First-principles data

| Crystal | Space group | Theory | Result | experiment |
|---|---|---|---|---|
| CdTiO3 | Pnma | r2SCAN | formation enthalpy -2.55 eV per atom | CdTiO3 (phase not stated): formation enthalpy = -1231 kJ/mol, or -2.5513 eV/atom (298 K) |
| CdGa$_{2}$Te$_{4}$ | P$\bar{4}$2m, No. 111 | PBEsol | median optical excitation energy 3.490 eV | - |